Simulation summary

* Nb1 O10 V3 (Pm, #6): r2SCAN+rVV10 (remark: doubtful: it includes the strain energy of another functional's geometry) energy of mixing from V2O5 and Nb2O5 in the Pmmn structure 13.99 meV/atom